With r²SCAN, we obtain for LiLa2TaO6 in P21/c a cell volume per atom of 12.9 A^3/atom.
With r²SCAN, we obtain for Pd₂Se in Pnma, no. 62 a bulk modulus of 110 GPa.
With r2SCAN+rVV10, we obtain for Ni3AgAs3 in P2/m a cell volume per atom of 14.7 A^3/atom.
With r2SCAN+U, we obtain for La₅Ti₃O₁₂ in P2₁/c, no. 14 a formation enthalpy of -3.53 eV/atom.